{"formula": "SrPdNiZn(11-20) slab", "sg": "No. 160", "case": "8.5 Å film", "xc": "r²SCAN", "electronic DOS in a window of about ±0.2 eV centered on the Fermi energy [states/eV per atom]": 0.455}
{"formula": "Nb4Cr4CN3", "sg": "No. 38", "case": "sulfur-on-nitrogen substitution (S_N) (site 2 of 2), 1 in 6", "xc": "r²SCAN", "substitutional energy [eV]": 3.1}
{"formula": "Li6Be3SiGe2", "sg": "Imm2", "xc": "GGA-PBEsol", "K_0 [GPa]": 63}
{"formula": "Ru2CoNi2Al5", "sg": "No. 123", "case": "neutral antisite aluminum on the nickel sublattice (Al_Ni), 40-atom cell", "xc": "r²SCAN", "maximum host-atom displacement Δr_max [angstrom]": 0.118}
{"formula": "Ga6Al2AsSb7", "sg": "No. 156", "case": "neutral antisite gallium on the aluminum sublattice (Ga_Al) (site 1 of 2), 48-atom cell, from the pure elements", "xc": "GGA-PBEsol", "defect formation energy [eV]": 0.0}
{"formula": "Mn3P", "case": "(001) surface slab, about 9 Å thick, with Fe for the outermost Mn", "xc": "GGA-PBEsol", "remark": "doubtful", "net magnetic moment μ [μB per atom]": 0.9}
{"formula": "Cs4Al4AsTe7", "sg": "No. 1", "case": "close pair", "xc": "HSE12s", "remark": "doubtful: it includes the strain energy of another functional's geometry", "E(pair) − E(isolated defects) [eV]": -0.615}
{"formula": "WHg2TlF6", "sg": "No. 71", "xc": "rev-vdW-DF2", "calculated bandgap energy [eV]": 0.0}
{"formula": "Rb4HfTe4(110) slab", "sg": "No. 121", "case": "10.5 Å film", "xc": "r²SCAN", "VBM depth below vacuum [eV]": 4.3}
{"formula": "SnZrGe2O7", "sg": "No. 5", "case": "neutral oxygen monovacancy (V_O) (site 3 of 4), 33-atom cell, from the pure elements", "xc": "SevenNet-0 (machine-learned potential)", "defect formation energy [eV]": 3.4}
{"formula": "Mg3HfTiMnN6", "sg": "No. 5", "xc": "HSE", "calculated bandgap energy [eV]": 1.5}
{"formula": "Y2MnS4", "sg": "No. 36", "case": "neutral yttrium monovacancy (V_Y) (7-fold site), 28-atom cell, from the pure elements", "xc": "GAM", "remark": "not the ground state; doubtful: it includes the strain energy of another functional's geometry", "defect formation energy [eV]": 6.4}
{"formula": "L10 PtMn", "case": "nickel-on-manganese substitution (Ni_Mn), 1 in 16", "xc": "GGA-PBEsol", "substitutional energy [eV]": 0.4}
{"formula": "La2NiAgZn(001) slab", "sg": "No. 11", "case": "6.9 Å film", "xc": "r²SCAN", "surface energy [J m⁻²]": 0.8}
{"formula": "Rb2CdCl2Br2", "sg": "No. 139", "xc": "r2SCAN+D4", "E_form [eV atom⁻¹]": -1.9}
{"formula": "ordered PbSe0.5Te0.5(010) slab", "sg": "No. 31", "case": "12.6 Å film", "xc": "HSEsol", "remark": "doubtful: it includes the strain energy of another functional's geometry", "surface energy [J m⁻²]": 0.2}